Calculated properties

| Formula | Case | Functional | Calculated electronic band gap [eV] | experimental value |
|---|---|---|---|---|
| hexagonal CdSe | under 6 GPa | DFT (PBEsol) | 0.8 | CdSe (P63mc) at ambient pressure: band gap 1.74 eV (300 K) |